Mg4ZnS4Se (space group R3m) was studied in MACE-MPA-0 (machine-learned potential), where its elastic constant C44 equals 17.46 GPa, its Poisson's ratio (Hill average) equals 0.336, its longitudinal speed of sound in a polycrystal equals 5.627 km/s, its transverse speed of sound in a polycrystal equals 2.795 km/s and its elastic Debye temperature equals 326.6 K.

Pt6InAl (space group P4/mmm) was studied in SevenNet-0 (machine-learned potential), where its elastic constant C44 equals 49.52 GPa, its Poisson's ratio (Hill average) equals 0.404, its longitudinal speed of sound in a polycrystal equals 3.904 km/s, its transverse speed of sound in a polycrystal equals 1.569 km/s and its elastic Debye temperature equals 210.2 K.

CoPd5 (space group P-62m) was studied in PET-OMat-S (machine-learned potential), where its elastic constant C44 equals 32.95 GPa, its Poisson's ratio (Hill average) equals 0.372, its longitudinal speed of sound in a polycrystal equals 4.406 km/s, its transverse speed of sound in a polycrystal equals 1.991 km/s and its elastic Debye temperature equals 272.5 K.

barium lead selenide (BaPbSe$_{2}$) (space group R$\bar{3}$m) was studied in PET-OMat-S (machine-learned potential), where its elastic constant C44 equals 32.36 GPa, its Poisson's ratio (Hill average) equals 0.273, its longitudinal speed of sound in a polycrystal equals 3.351 km/s, its transverse speed of sound in a polycrystal equals 1.872 km/s and its elastic Debye temperature equals 192.1 K.

Within EAM (force field), FeCo$_{4}$Ni intermetallic (space group P3m1) is found to have an elastic constant C44 of 55.48 GPa, a Poisson's ratio (Hill average) of 0.345, a longitudinal speed of sound in a polycrystal of 5.394 km/s, a transverse speed of sound in a polycrystal of 2.626 km/s and an elastic Debye temperature of 393.3 K.

potassium lithium yttrium iodide (K$_{2}$LiYI$_{6}$) (space group R3) was studied in PET-MAD-S 1.6 (machine-learned potential), where its elastic constant C44 equals 4.64 GPa, its Poisson's ratio (Hill average) equals 0.379, its longitudinal speed of sound in a polycrystal equals 2.216 km/s, its transverse speed of sound in a polycrystal equals 0.977 km/s and its elastic Debye temperature equals 95.38 K.

Within PET-MAD-S 1.6 (machine-learned potential), cesium lithium zirconium fluoride (CsLiZrF$_{6}$) (space group P312) is found to have an elastic constant C44 of 12.53 GPa, a Poisson's ratio (Hill average) of 0.320, a longitudinal speed of sound in a polycrystal of 3.476 km/s, a transverse speed of sound in a polycrystal of 1.788 km/s and an elastic Debye temperature of 225.4 K.

Within SevenNet-0 (machine-learned potential), Zr$_{3}$Mn$_{2}$Pd intermetallic (space group P4/mmm) is found to have an elastic constant C44 of 40.41 GPa, a Poisson's ratio (Hill average) of 0.399, a longitudinal speed of sound in a polycrystal of 5.350 km/s, a transverse speed of sound in a polycrystal of 2.196 km/s and an elastic Debye temperature of 287.4 K.